Simulation summary

Compound  Symmetry  System  Method  Net magnetic moment [μB/atom]
Ni2Co3Fe3  Fmmm  lattice fixed to that of Fe3Co3Pd2  HSE06 hybrid DFT  2.17